Simulation summary

When HfZrGe2O8 in Cm is calculated with PBEsol, the enthalpy of mixing ΔH_mix from the C2/m end members ZrGeO4 and HfGeO4 is 0.093 meV/atom.